Calculated properties

Task: estimate the r²SCAN result for Ni4Rh4Pt in I4/mmm.
Answer: electrons per atom (filled shells, Ni 3d) 8.7, band centre from the Fermi level (filled shells, Ni 3d) -2.16 eV, electrons per atom (filled shells, Rh 4d) 8.2, band centre from the Fermi level (filled shells, Rh 4d) -3.02 eV, electrons per atom (filled shells, Pt 5d) 8.9 and band centre from the Fermi level (filled shells, Pt 5d) -3.89 eV

Task: estimate the r²SCAN result for Ca$_6$PdAu$_5$ in Cmmm.
Answer: states at Fermi level with spin-orbit coupling 0.54 per eV per atom

Q: What does r²SCAN give for In$_5$Al in I4/mcm?
A: The states at the Fermi level is 0.44 per eV per atom.

Task: estimate the r²SCAN result for TiPd$_6$Al in P4/mmm.
Answer: colour CIELAB (L*) 86, colour CIELAB (a*) -3, colour CIELAB (b*) 4 and colour CIELAB (C*) 5

Task: estimate the r²SCAN result for WPt$_6$In in P4/mmm.
Answer: magnetic moment 0.08 μB per atom

Task: estimate the r2SCAN+rVV10 result for HgC$_{10}$N$_2$H$_8$Br$_2$ in Cmmm.
Answer: mean Bader charge (N) -1.30 e, mean Bader charge (H) 0.10 e, mean Bader charge (Hg) 0.89 e, mean Bader charge (C) 0.21 e and mean Bader charge (Br) -0.59 e

Task: estimate the HSE06 result for Ba2PtO3 in Immm.
Answer: calculated band gap 1.68 eV

Q: What does r²SCAN give for CaLa3Ni8 in R3m?
A: The resistivity times mean free path along worst axis is 21.9 ×10⁻¹⁶ Ω m².

Task: estimate the r²SCAN result for In3Ga2 in C2/c.
Answer: unscreened plasma energy of free electrons 6.56 eV, least unscreened plasma energy over polarisations 5.77 eV, lowest plasmon 11.93 eV, plasmonic quality −ε1/ε2 at 633 nm 1.3, sunlight absorbed by an opaque piece 17 % and daylight through a 10 nm film 12 %

Q: What does r2SCAN+U give for Y2Co2O7 in R-3?
A: The mean Bader basin volume (Y) is 11.6 Å³, the mean Bader basin volume (Co) is 7.0 Å³ and the mean Bader basin volume (O) is 11.7 Å³.

Task: estimate the r²SCAN result for CaAg$_6$In$_6$ in Immm.
Answer: width of hyperbolic range 0.00 eV and mean interband ε2 from 800 to 2500 nm 59

Task: estimate the r²SCAN result for La$_3$Mg$_2$Au$_3$In in Amm2.
Answer: volume 25.4 Å³ per atom